Simulation summary

crystal & space group & functional & modulus of elasticity in shear [GPa] & Young's modulus (Y) [GPa] \\
\hline
Y2Bi & P4/nmm & r²SCAN+rVV10 & 36 & 90 \\
triclinic Nb₂Se₉ & P1̄ & r²SCAN+rVV10 & 12 & 30 \\
cubic Mg₂Pd & Fd3̄m & r²SCAN+rVV10 & 32 & 85 \\
rutile TaO2 & P42/mnm & DFT-r2SCAN & 115 & 302 \\
Sc2SiI2 & R-3m & DFT-r2SCAN & 13 & 32 \\
monoclinic Ag₂In₂SeS₃ & C2 & DFT-r2SCAN & 15 & 40 \\
Ca3Ga3N5 & P-1 & DFT-r2SCAN & 51 & 132 \\
rhombohedral UHfNb₂C₄ & R3m & DFT-r2SCAN & 157 & 384 \\